Relaxed structures from a DFT study of an O vacancy holding one H in amorphous In-Al oxide (In:Al = 2:1)

They can include metastable forms and reference structures, such as a clean host or a free molecule. Learned potentials proposed many of the starting structures, and made any amorphous part.

A periodic cell (Al20HIn40O89, charge -1), relaxed in r2SCAN:
150
Lattice="12.339 0 0 0 12.339 0 0 0 12.339" pbc="T T T"
O 11.457 1.469 0.042
Al 6.61 8.754 0.008
O 9.19 12.092 0.185
O 8.718 2.576 0.272
Al 9.862 1.261 0.741
O 1.996 4.207 0.684
Al 5.248 12.092 0.845
In 0.445 2.873 0.916
O 6.484 1.011 0.983
O 12.298 10.971 1.006
O 2.965 6.809 1.349
In 9.02 4.436 1.407
O 7.539 8.147 1.378
Al 3.851 8.319 1.404
O 3.83 0.421 1.576
O 11.159 3.942 1.604
In 11.618 5.996 1.649
O 2.643 9.533 1.746
O 4.46 3.736 1.805
In 2.028 11.629 1.778
O 11.863 8.209 1.925
O 5.965 10.926 1.932
In 7.957 11.861 1.933
O 7.074 5.106 2.026
In 9.602 8.357 1.976
O 1.262 1.362 2.129
O 9.655 6.273 2.393
O 9.836 0.915 2.453
O 9.531 10.401 2.474
In 2.964 5.216 2.739
O 4.951 8.123 2.743
Al 5.854 4.18 2.846
In 3.925 1.971 2.947
In 11.376 11.358 2.916
O 0.894 5.707 2.964
In 6.736 7.077 2.954
In 1.256 8.511 3.041
O 1.041 10.717 3.527
O 9.011 3.79 3.612
O 5.856 2.627 3.7
O 5.003 5.439 3.777
In 10.276 2.226 4.046
O 2.719 3.459 4.031
In 5.665 10.942 4.026
O 7.634 11.891 4.019
O 2.777 7.342 4.081
O 3.011 0.564 4.21
In 1.164 1.724 4.231
O 12.077 3.258 4.229
O 6.916 9.184 4.205
O 11.74 0.528 4.328
O 9.727 8.193 4.256
Al 4.226 8.33 4.322
Al 0.201 4.907 4.35
In 9.329 5.704 4.513
In 8.794 10.194 4.532
O 3.81 10.005 4.576
O 11.328 6.037 4.902
O 7.432 6.523 4.86
O 0.525 8.47 5.059
O 10.867 10.392 5.091
Al 11.099 8.515 5.343
O 5.274 0.185 5.475
In 1.795 10.402 5.48
In 6.357 2.22 5.648
O 1.159 5.039 5.818
O 4.979 7.748 5.791
Al 3.51 0.76 5.908
In 5.514 5.706 5.855
In 2.15 6.936 6.014
In 7.028 8.38 6.144
O 10.33 1.768 6.182
O 1.862 1.656 6.263
In 2.66 3.608 6.349
O 6.788 4.144 6.28
In 11.249 12.169 6.263
O 4.383 2.235 6.62
O 9.756 4.801 6.612
O 8.553 9.729 6.608
O 7.513 0.853 6.779
O 3.621 5.494 6.763
O 5.995 10.26 6.786
O 2.492 8.875 6.876
O 3.13 11.655 6.899
Al 6.209 11.988 6.902
O 10.833 7.736 6.951
In 11.764 5.738 7.086
O 0.64 11.254 7.092
Al 10.333 3.17 7.218
O 6.985 6.929 7.635
In 4.17 9.873 7.611
In 7.986 4.934 7.794
O 11.875 3.725 7.894
O 1.141 6.829 7.866
O 10.489 11.2 7.978
Al 9.025 10.256 8.17
Al 1.944 11.844 8.339
O 9.025 3.035 8.389
O 5.622 0.15 8.489
Al 1.719 8.465 8.524
O 2.737 3.541 8.563
Al 10.895 8.05 8.668
In 7.721 1.407 8.803
In 4.39 2.064 8.831
O 6.256 3.014 8.937
O 0.019 9.044 8.868
In 3.104 5.599 9.039
Al 11.885 10.775 8.955
O 2.441 10.188 9.07
O 5.28 5.463 9.196
O 3.028 0.514 9.304
In 5.811 7.433 9.346
O 3.266 7.713 9.258
O 9.47 8.913 9.255
O 8.162 11.284 9.284
O 0.489 12.192 9.387
O 5.232 9.516 9.469
In 0.839 3.333 9.569
O 10.759 6.539 9.566
O 7.9 5.24 9.842
Al 6.37 4.373 10.078
O 1.029 5.373 10.146
In 6.265 11.363 10.201
In 10.101 2.31 10.355
O 7.074 0.991 10.715
O 11.294 10.594 10.716
H 1.273 2.098 10.781
O 11.465 3.781 10.806
In 3.458 9.437 10.816
Al 11.524 5.535 10.867
In 8.932 6.908 10.854
Al 3.297 0.455 11.046
O 7.036 7.678 11
O 4.025 2.033 11.086
O 3.681 5.5 11.128
In 9.216 10.467 11.183
O 1.697 8.526 11.477
O 4.603 11.608 11.537
In 0.069 12.21 11.5
O 6.217 3.645 11.682
O 7.204 10.31 11.807
In 1.969 6.323 11.891
O 9.903 5.557 12.027
O 2.048 12.005 11.951
Al 7.039 2.096 12.057
In 3.987 3.767 12.136
O 12.251 6.625 12.122
O 9.949 8.643 12.148
In 12.12 9.004 12.237
O 4.812 8.689 12.319

A periodic cell (Al20HIn40O89, charge -1), relaxed in HSE06:
150
Lattice="12.339 0 0 0 12.339 0 0 0 12.339" pbc="T T T"
O 11.482 1.479 0.034
Al 6.605 8.779 0.045
O 9.194 12.094 0.197
O 8.721 2.576 0.301
Al 9.879 1.268 0.727
O 2.003 4.135 0.709
Al 5.261 12.107 0.851
O 6.492 1.028 0.985
In 0.449 2.833 1.024
O 12.315 10.961 1.014
O 3.02 6.743 1.309
In 9.038 4.423 1.424
O 7.542 8.166 1.408
Al 3.834 8.289 1.405
O 3.85 0.396 1.628
O 11.173 3.948 1.6
In 11.615 5.996 1.661
O 4.481 3.681 1.794
O 2.641 9.503 1.79
In 2.047 11.604 1.776
O 11.863 8.198 1.94
O 5.995 10.947 1.933
In 7.973 11.879 1.933
O 7.082 5.079 2.024
In 9.607 8.372 2.017
O 1.231 1.29 2.171
O 9.898 0.926 2.441
O 9.657 6.283 2.397
O 9.557 10.421 2.493
In 2.956 5.157 2.684
O 4.956 8.116 2.735
Al 5.856 4.156 2.832
O 0.911 5.681 2.941
In 6.716 7.042 2.917
In 11.389 11.409 2.904
In 3.957 1.949 2.982
In 1.225 8.547 3.071
O 1.042 10.734 3.537
O 9.044 3.785 3.609
O 5.864 2.632 3.731
O 4.99 5.421 3.734
In 10.301 2.228 4.048
O 2.74 3.437 4.01
In 5.681 10.968 4.019
O 7.65 11.923 4.001
O 2.76 7.394 4.077
O 3.032 0.562 4.24
O 12.122 3.217 4.163
O 6.923 9.237 4.215
In 1.184 1.681 4.257
Al 0.229 4.864 4.316
O 9.737 8.217 4.269
Al 4.226 8.353 4.308
O 11.742 0.524 4.361
In 9.323 5.704 4.496
In 8.795 10.233 4.535
O 3.837 10.027 4.576
O 7.428 6.53 4.811
O 11.326 5.951 4.869
O 0.493 8.495 5.067
O 10.841 10.428 5.125
Al 11.078 8.589 5.372
O 5.288 0.18 5.491
In 1.815 10.412 5.478
In 6.344 2.234 5.679
O 1.187 5.022 5.775
In 5.505 5.709 5.784
O 5.006 7.741 5.753
Al 3.52 0.755 5.933
In 2.15 6.922 5.986
In 7.033 8.405 6.114
O 10.327 1.788 6.176
O 1.884 1.671 6.269
In 2.678 3.614 6.333
O 6.753 4.168 6.299
In 11.254 12.183 6.289
O 4.387 2.228 6.637
O 9.716 4.818 6.595
O 8.537 9.771 6.607
O 3.635 5.504 6.737
O 7.485 0.875 6.808
O 5.987 10.256 6.838
O 10.799 7.734 6.94
O 2.507 8.861 6.852
O 3.142 11.644 6.911
Al 6.199 11.986 6.931
In 11.746 5.743 7.002
O 0.66 11.28 7.055
Al 10.298 3.195 7.204
O 7.084 6.97 7.604
In 4.159 9.864 7.622
O 11.85 3.761 7.834
In 7.98 4.959 7.788
O 1.061 6.85 7.772
O 10.491 11.223 7.999
Al 9.021 10.277 8.173
Al 1.936 11.807 8.345
O 8.991 3.056 8.375
O 5.621 0.157 8.518
O 2.74 3.581 8.534
Al 1.665 8.448 8.461
Al 10.872 8.041 8.659
In 7.662 1.465 8.811
In 4.344 2.069 8.841
O 6.192 3.051 8.949
O 12.333 9.044 8.862
In 3.161 5.598 9.034
Al 11.841 10.755 9.013
O 2.447 10.154 9.058
O 5.301 5.561 9.223
O 9.479 8.94 9.246
O 3.023 0.487 9.299
In 6.032 7.452 9.334
O 3.098 7.671 9.282
O 8.148 11.26 9.311
O 0.496 12.129 9.408
In 0.807 3.388 9.514
O 5.222 9.432 9.467
O 10.728 6.578 9.622
O 7.865 5.299 9.829
Al 6.351 4.406 10.085
O 0.999 5.394 10.136
In 6.259 11.37 10.215
In 10.124 2.27 10.317
H 1.221 2.065 10.592
O 7.089 1.008 10.716
O 11.409 3.798 10.713
In 3.445 9.265 10.756
O 11.28 10.589 10.759
Al 11.524 5.531 10.867
In 8.971 6.907 10.924
Al 3.305 0.435 11.036
O 3.995 2.029 11.057
O 3.638 5.42 11.112
O 7.099 7.703 11.057
In 9.204 10.464 11.193
O 4.629 11.643 11.549
In 0.079 12.202 11.514
O 1.698 8.514 11.581
O 6.216 3.647 11.675
O 7.197 10.319 11.813
In 1.959 6.3 11.876
O 2.045 12.08 11.989
Al 7.055 2.108 12.06
In 3.979 3.724 12.142
O 9.904 5.535 12.062
O 12.252 6.596 12.142
O 9.952 8.651 12.18
O 4.806 8.68 12.325
In 12.113 8.997 12.272

A periodic cell (Al20HIn40O89, charge +1), relaxed in r2SCAN:
150
Lattice="12.339 0 0 0 12.339 0 0 0 12.339" pbc="T T T"
O 8.717 2.639 0.049
O 9.23 12.11 0.147
Al 9.858 1.334 0.606
O 1.983 4.257 0.645
In 0.398 2.899 0.814
Al 5.285 12.141 0.835
O 6.508 1.075 0.986
O 12.334 10.894 1.047
O 2.942 6.84 1.364
O 7.576 8.205 1.382
Al 3.871 8.334 1.414
O 3.821 0.486 1.473
O 11.086 3.954 1.48
In 11.635 5.964 1.531
In 8.932 4.451 1.555
O 2.631 9.529 1.712
O 4.469 3.74 1.752
In 2.098 11.61 1.828
O 11.883 8.173 1.851
O 6.008 10.981 1.911
O 1.105 1.25 1.983
In 9.64 8.386 1.973
In 8.018 11.97 1.958
O 7.039 5.21 2.13
O 9.687 1.125 2.341
O 9.711 6.299 2.374
O 9.57 10.44 2.477
In 2.877 5.17 2.683
Al 5.793 4.243 2.84
O 4.938 8.155 2.776
In 3.989 1.977 2.921
O 0.818 5.732 2.968
In 6.761 7.207 2.997
In 1.247 8.446 3.018
In 11.432 11.286 2.955
O 1.062 10.677 3.555
O 5.857 2.692 3.7
O 8.966 3.823 3.662
O 4.858 5.454 3.73
O 2.667 3.394 3.936
O 12.046 3.206 4.05
In 5.676 10.921 3.991
O 7.65 11.897 4.027
O 2.997 0.52 4.077
In 1.137 1.691 4.09
In 10.213 2.226 4.087
O 2.745 7.346 4.103
O 9.727 8.192 4.244
O 6.942 9.174 4.207
O 11.648 0.529 4.287
Al 0.126 4.846 4.315
Al 4.187 8.325 4.354
In 9.261 5.774 4.468
In 8.803 10.22 4.529
O 3.811 10.006 4.575
O 7.386 6.541 4.946
O 11.208 5.858 4.983
O 0.465 8.406 5.034
O 10.889 10.396 5.117
O 5.263 0.175 5.403
Al 11.063 8.548 5.365
In 1.781 10.347 5.494
In 6.315 2.266 5.657
In 5.329 5.684 5.743
Al 3.487 0.707 5.798
O 1.095 4.969 5.773
O 4.976 7.756 5.827
In 2.003 6.9 5.993
O 1.811 1.565 6.139
In 7.02 8.42 6.185
O 10.334 1.797 6.263
In 2.564 3.534 6.336
O 6.651 4.218 6.288
In 11.265 12.209 6.262
O 4.322 2.191 6.537
O 8.574 9.779 6.592
O 7.489 0.888 6.732
O 3.508 5.465 6.718
O 5.987 10.263 6.781
O 3.155 11.602 6.835
Al 6.185 11.998 6.848
O 9.612 4.639 6.908
O 10.75 7.714 6.926
O 2.449 8.841 6.857
In 11.669 5.671 7.076
O 0.638 11.248 7.172
Al 10.324 3.067 7.493
In 4.184 9.744 7.581
In 7.795 5.26 7.667
O 1.013 6.84 7.847
O 11.887 3.768 7.949
O 7.113 7.228 7.87
O 10.516 11.255 7.998
Al 9.05 10.293 8.153
Al 2.062 11.763 8.278
O 5.63 0.137 8.452
O 2.803 3.471 8.523
Al 1.734 8.41 8.534
Al 10.899 8.069 8.62
In 7.753 1.313 8.779
In 4.399 2.008 8.76
O 6.296 2.918 8.851
O 0.022 9.037 8.854
Al 11.924 10.759 8.91
O 9.469 2.505 8.957
O 5.438 5.443 9.04
In 3.217 5.509 8.953
O 3.358 7.634 9.098
O 2.412 10.149 9.064
O 8.198 11.353 9.242
O 3.053 0.452 9.299
H 0.355 0.84 9.269
O 9.511 8.965 9.267
O 0.55 12.22 9.429
In 5.66 7.47 9.458
O 5.151 9.57 9.515
In 0.843 3.125 9.591
O 10.789 6.581 9.578
O 8.034 4.975 9.736
Al 6.388 4.282 9.965
O 1.301 5.361 10.053
In 6.281 11.336 10.154
Al 11.982 5.683 10.544
O 7.098 0.951 10.696
In 9.546 3.767 10.693
O 11.372 10.63 10.704
O 11.553 4.029 10.851
In 9.001 7.063 10.903
In 3.419 9.698 10.931
O 3.952 2.059 11.049
O 7.015 7.58 11.032
Al 3.308 0.456 11.051
O 3.851 5.557 11.076
In 9.26 10.5 11.157
O 1.747 8.511 11.361
O 4.648 11.639 11.53
O 6.217 3.627 11.59
O 7.25 10.258 11.714
In 0.068 12.174 11.698
In 2.118 6.379 11.843
O 2.096 11.814 11.862
Al 7.005 2.082 11.989
O 9.422 5.424 12.049
O 12.281 6.641 12.004
In 4.004 3.794 12.089
O 9.987 8.636 12.115
O 11.414 1.54 12.177
In 12.18 8.978 12.189
O 4.818 8.722 12.323
Al 6.624 8.745 12.333

A periodic cell (Al20HIn40O89, charge +1), relaxed in HSE06:
150
Lattice="12.339 0 0 0 12.339 0 0 0 12.339" pbc="T T T"
O 8.7 2.647 0.023
O 9.223 12.126 0.162
Al 9.835 1.359 0.61
O 1.961 4.21 0.671
Al 5.297 12.119 0.828
In 0.39 2.872 0.94
O 6.513 1.065 0.968
O 12.329 10.898 1.056
O 2.954 6.801 1.361
O 7.602 8.21 1.376
Al 3.861 8.308 1.4
O 11.082 3.987 1.467
O 3.868 0.432 1.56
In 8.931 4.463 1.551
In 11.644 5.978 1.577
O 4.46 3.708 1.751
O 2.655 9.518 1.762
In 2.109 11.609 1.8
O 11.899 8.177 1.886
O 6.059 10.983 1.91
O 1.13 1.248 2.049
In 9.653 8.419 2.009
In 8.024 12.007 1.979
O 7.028 5.192 2.127
O 9.635 1.183 2.342
O 9.708 6.327 2.356
O 9.594 10.47 2.501
In 2.881 5.135 2.671
Al 5.78 4.228 2.836
O 4.948 8.135 2.757
In 3.98 1.962 2.948
O 0.838 5.71 2.973
In 6.765 7.194 2.961
In 1.265 8.475 3.035
In 11.465 11.272 2.978
O 8.999 3.847 3.645
O 1.086 10.689 3.559
O 5.846 2.689 3.71
O 4.839 5.429 3.727
O 2.669 3.388 3.941
O 12.057 3.195 4.015
In 5.696 10.93 3.984
O 7.657 11.902 4.04
O 2.989 0.534 4.122
In 1.145 1.685 4.135
In 10.217 2.239 4.082
O 2.751 7.376 4.111
O 9.746 8.211 4.248
O 6.966 9.188 4.182
O 11.641 0.531 4.281
Al 0.147 4.825 4.313
Al 4.207 8.332 4.338
In 9.279 5.785 4.443
In 8.814 10.244 4.535
O 3.852 10.01 4.59
O 7.401 6.541 4.884
O 11.221 5.84 4.961
O 0.47 8.43 5.036
O 10.891 10.412 5.124
O 5.26 0.182 5.405
Al 11.072 8.573 5.374
In 1.802 10.353 5.487
In 6.275 2.276 5.668
In 5.312 5.69 5.723
Al 3.483 0.72 5.822
O 1.111 4.96 5.766
O 5.015 7.755 5.801
In 2.007 6.888 5.973
In 7.054 8.415 6.129
O 1.811 1.589 6.171
O 10.345 1.796 6.24
O 6.615 4.229 6.284
In 11.284 12.219 6.26
In 2.566 3.548 6.382
O 4.311 2.193 6.559
O 8.582 9.784 6.589
O 7.46 0.922 6.738
O 3.511 5.497 6.742
O 6.011 10.268 6.75
O 2.486 8.826 6.833
O 3.154 11.598 6.832
Al 6.186 12.005 6.842
O 9.616 4.625 6.856
O 10.745 7.716 6.921
In 11.665 5.673 7.043
O 0.65 11.249 7.139
Al 10.323 3.065 7.468
In 4.201 9.771 7.515
In 7.824 5.192 7.639
O 0.962 6.871 7.785
O 7.208 7.176 7.773
O 11.873 3.786 7.909
O 10.516 11.291 7.991
Al 9.051 10.325 8.144
Al 2.057 11.74 8.278
O 5.62 0.112 8.45
O 2.811 3.51 8.538
Al 1.689 8.419 8.463
Al 10.89 8.09 8.611
In 7.712 1.34 8.772
In 4.35 2.003 8.783
O 6.223 2.926 8.844
O 9.424 2.526 8.911
O 0.012 9.065 8.85
Al 11.891 10.777 8.937
In 3.212 5.534 9.008
O 2.437 10.127 9.037
O 5.415 5.514 9.086
O 3.197 7.653 9.217
O 8.179 11.362 9.236
O 3.054 0.423 9.293
H 0.42 0.826 9.306
O 9.528 9.015 9.261
In 5.917 7.469 9.386
O 5.216 9.466 9.42
O 0.57 12.191 9.42
In 0.785 3.108 9.585
O 10.768 6.641 9.619
O 7.982 4.934 9.691
Al 6.34 4.282 9.958
O 1.26 5.379 10.051
In 6.256 11.343 10.154
Al 11.95 5.687 10.546
O 7.095 0.956 10.678
In 9.486 3.78 10.665
In 3.472 9.311 10.74
O 11.345 10.674 10.714
O 11.47 4.05 10.77
Al 3.311 0.403 11.044
O 3.951 2.014 11.047
In 9.101 7.121 11.005
O 7.115 7.603 11.038
O 3.785 5.482 11.107
In 9.246 10.544 11.149
O 1.737 8.48 11.506
O 4.651 11.619 11.535
O 6.188 3.613 11.576
O 7.244 10.253 11.679
In 0.038 12.2 11.711
In 2.063 6.308 11.883
Al 6.99 2.079 11.976
O 9.341 5.404 12.039
O 12.236 6.612 12.032
O 2.037 12.001 11.954
In 3.977 3.73 12.097
O 11.419 1.557 12.248
O 10.019 8.695 12.156
In 12.192 9 12.246
O 4.838 8.661 12.306
Al 6.644 8.748 12.333

A periodic cell (Al20HIn40O89, charge +1), relaxed in r2SCAN:
150
Lattice="12.339 0 0 0 12.339 0 0 0 12.339" pbc="T T T"
O 8.746 2.65 0.031
O 9.178 12.134 0.197
Al 9.878 1.334 0.616
O 2.016 4.345 0.643
In 0.435 2.944 0.684
Al 5.415 12.118 0.875
O 6.568 1.095 1.015
O -0.001 11.024 0.987
O 3.848 0.59 1.206
O 11.132 3.975 1.441
O 2.861 6.94 1.395
O 7.539 8.178 1.388
Al 3.873 8.39 1.411
In 8.97 4.449 1.53
In 11.662 5.99 1.502
O 4.488 3.757 1.712
O 2.653 9.596 1.714
O 11.88 8.231 1.836
In 2.023 11.616 1.823
O 1.306 1.369 1.927
In 9.608 8.379 1.945
O 6.016 11.018 2.028
O 7.066 5.181 2.113
In 8.057 12.024 2.061
O 9.738 6.303 2.331
O 9.663 1.18 2.353
O 9.546 10.426 2.482
In 2.875 5.217 2.672
In 3.912 2.028 2.834
Al 5.812 4.22 2.822
O 4.928 8.161 2.772
In 11.424 11.226 2.943
O 0.803 5.777 2.982
In 6.726 7.168 3.003
In 1.276 8.392 2.983
O 1.048 10.653 3.527
O 5.815 2.669 3.682
O 8.997 3.845 3.651
O 4.9 5.463 3.699
O 2.658 3.441 3.911
O 3.057 0.51 3.981
In 1.126 1.704 4.038
O 12.043 3.216 4.047
In 10.217 2.234 4.11
O 2.76 7.305 4.107
In 5.691 10.897 4.085
O 7.683 11.886 4.117
O 11.649 0.516 4.237
O 9.737 8.152 4.228
O 6.938 9.144 4.224
Al 0.122 4.856 4.315
In 9.279 5.817 4.412
Al 4.187 8.303 4.358
O 3.805 9.983 4.586
In 8.8 10.166 4.553
O 11.199 5.841 5.01
O 7.395 6.517 4.952
O 0.483 8.377 5
O 10.879 10.358 5.084
Al 11.084 8.512 5.346
O 5.258 0.175 5.425
In 1.786 10.311 5.46
In 6.296 2.243 5.643
In 5.327 5.644 5.737
Al 3.477 0.701 5.758
O 1.081 4.96 5.786
O 4.979 7.709 5.808
O 1.82 1.565 6.041
In 1.999 6.893 6.002
In 6.984 8.387 6.208
In 11.261 12.166 6.24
O 10.347 1.758 6.275
In 2.547 3.521 6.34
O 6.666 4.188 6.281
O 4.31 2.188 6.531
O 8.549 9.714 6.61
O 3.502 5.439 6.71
O 7.445 0.875 6.789
O 5.96 10.261 6.771
O 3.129 11.631 6.836
O 10.772 7.701 6.912
O 2.461 8.824 6.852
Al 6.142 11.997 6.892
O 9.678 4.585 6.988
O 0.63 11.218 7.005
In 11.676 5.622 7.106
Al 10.383 3.004 7.535
In 7.836 5.258 7.624
In 4.152 9.81 7.621
O 1 6.838 7.856
O 7.067 7.184 7.886
O 11.958 3.684 7.989
O 10.498 11.17 7.966
Al 9.036 10.225 8.168
Al 1.907 11.753 8.226
O 5.513 0.083 8.485
O 2.791 3.449 8.534
Al 1.741 8.42 8.531
Al 10.934 8.05 8.601
In 7.804 1.29 8.803
In 4.431 2.009 8.756
O 6.328 2.877 8.84
In 3.195 5.496 8.945
O 0.03 9.048 8.88
O 9.522 2.455 8.999
O 5.402 5.392 9.048
O 2.452 10.169 9.024
Al 11.849 10.752 8.993
O 3.342 7.61 9.088
O 2.89 0.598 9.2
O 9.511 8.889 9.271
O 8.193 11.313 9.251
O 0.505 12.142 9.338
O 10.817 6.544 9.533
In 5.589 7.435 9.488
O 5.13 9.565 9.546
H 2.205 1.168 9.606
In 0.852 3.102 9.684
O 8.041 4.955 9.696
Al 6.409 4.258 9.931
O 1.324 5.371 10.08
In 6.279 11.306 10.151
Al 12.001 5.699 10.544
O 7.098 0.933 10.699
In 9.556 3.79 10.68
In 9.004 7.098 10.848
O 11.295 10.638 10.75
O 11.568 4.043 10.865
O 3.891 2.097 11.033
O 7.001 7.571 11.015
In 3.374 9.832 10.957
O 3.88 5.668 11.094
In 9.225 10.528 11.229
O 1.735 8.589 11.365
In 0.151 12.263 11.463
O 6.225 3.606 11.561
O 4.746 11.654 11.588
Al 3.46 0.572 11.702
In 2.127 6.474 11.827
O 7.222 10.256 11.753
O 2.158 11.748 11.826
Al 7.044 2.078 11.988
In 4.027 3.88 12.05
O 9.42 5.453 12.01
O 12.282 6.691 11.982
O 9.96 8.645 12.122
O 11.432 1.514 12.196
In 12.162 9.063 12.193
Al 6.607 8.716 12.323
O 4.804 8.75 12.314

A periodic cell (Al20HIn40O89, charge +1), relaxed in HSE06:
150
Lattice="12.339 0 0 0 12.339 0 0 0 12.339" pbc="T T T"
O 8.742 2.655 0.016
O 9.165 12.139 0.217
Al 9.865 1.342 0.617
In 0.434 2.913 0.729
O 2.013 4.292 0.666
Al 5.43 12.106 0.875
O 6.572 1.09 1.006
O 0.004 11.019 0.996
O 3.857 0.563 1.226
O 11.141 3.997 1.41
O 2.891 6.892 1.372
O 7.551 8.179 1.381
Al 3.866 8.361 1.408
In 8.98 4.47 1.52
In 11.686 5.994 1.522
O 4.509 3.72 1.702
O 2.652 9.567 1.739
O 11.898 8.232 1.845
In 2.019 11.591 1.813
O 1.293 1.326 1.935
In 9.62 8.398 1.952
O 6.043 11.037 2.045
O 7.072 5.178 2.123
In 8.066 12.042 2.084
O 9.756 6.326 2.309
O 9.644 1.21 2.355
O 9.567 10.436 2.499
In 2.87 5.175 2.64
Al 5.812 4.216 2.818
O 4.935 8.144 2.761
In 3.941 2.017 2.852
O 0.818 5.768 2.987
In 6.73 7.168 2.986
In 1.269 8.414 3.008
In 11.44 11.23 2.956
O 1.059 10.659 3.534
O 9.045 3.872 3.628
O 5.824 2.678 3.703
O 4.876 5.44 3.686
O 2.661 3.423 3.88
O 3.069 0.522 3.991
In 1.145 1.697 4.034
O 12.067 3.207 4.013
In 10.237 2.252 4.1
O 2.751 7.341 4.112
In 5.709 10.904 4.094
O 7.696 11.874 4.128
O 11.651 0.521 4.233
O 9.764 8.159 4.228
O 6.947 9.153 4.223
Al 0.14 4.84 4.315
Al 4.194 8.312 4.343
In 9.298 5.842 4.382
O 3.829 9.992 4.577
In 8.806 10.164 4.561
O 7.414 6.523 4.91
O 11.203 5.802 5.01
O 0.484 8.397 5.013
O 10.87 10.374 5.094
O 5.26 0.18 5.428
Al 11.09 8.538 5.361
In 1.813 10.311 5.458
In 6.269 2.264 5.67
In 5.312 5.645 5.709
Al 3.477 0.71 5.762
O 1.097 4.958 5.781
O 4.997 7.696 5.772
O 1.828 1.584 6.031
In 2.014 6.89 5.998
In 6.981 8.389 6.191
In 11.268 12.177 6.239
O 10.358 1.77 6.262
O 6.646 4.212 6.29
In 2.54 3.523 6.371
O 4.301 2.188 6.542
O 8.543 9.709 6.614
O 3.505 5.44 6.71
O 7.415 0.899 6.804
O 2.493 8.824 6.848
O 5.957 10.265 6.774
O 3.131 11.632 6.83
O 10.777 7.698 6.911
Al 6.131 12.003 6.897
O 9.677 4.594 7.008
O 0.646 11.243 6.957
In 11.683 5.615 7.091
Al 10.381 3.01 7.533
In 7.839 5.26 7.618
In 4.153 9.849 7.631
O 0.984 6.855 7.824
O 7.056 7.173 7.853
O 11.957 3.688 7.977
O 10.508 11.171 7.96
Al 9.041 10.233 8.165
Al 1.887 11.742 8.212
O 5.497 0.065 8.492
O 2.787 3.462 8.543
Al 1.747 8.417 8.509
Al 10.944 8.055 8.596
In 7.783 1.313 8.805
In 4.396 1.993 8.765
O 6.273 2.865 8.84
O 0.039 9.054 8.881
O 9.504 2.454 8.984
In 3.196 5.494 8.964
O 2.46 10.166 9.019
Al 11.82 10.739 9.029
O 5.388 5.416 9.074
O 3.319 7.602 9.117
O 2.852 0.607 9.157
O 9.534 8.912 9.269
O 8.194 11.311 9.253
O 0.498 12.112 9.336
In 5.622 7.443 9.464
O 5.131 9.552 9.541
H 2.176 1.151 9.597
O 10.8 6.583 9.569
In 0.824 3.108 9.712
O 8.007 4.91 9.665
Al 6.377 4.247 9.924
O 1.298 5.393 10.076
In 6.28 11.306 10.149
Al 11.981 5.709 10.554
O 7.101 0.929 10.691
In 9.521 3.803 10.663
O 11.515 4.064 10.821
O 11.288 10.652 10.778
In 9.034 7.14 10.889
In 3.381 9.794 10.939
O 3.875 2.059 11.041
O 7.024 7.591 10.997
O 3.835 5.604 11.099
In 9.22 10.552 11.238
O 1.739 8.595 11.412
O 6.204 3.585 11.548
In 0.162 12.279 11.457
O 4.747 11.635 11.596
Al 3.463 0.548 11.737
O 7.223 10.253 11.741
In 2.118 6.469 11.817
O 2.154 11.741 11.834
Al 7.042 2.073 11.98
O 9.36 5.453 11.993
O 12.283 6.682 12.001
In 4.006 3.836 12.055
O 9.974 8.674 12.139
O 11.433 1.5 12.224
In 12.174 9.08 12.221
O 4.805 8.743 12.318
Al 6.61 8.717 12.317
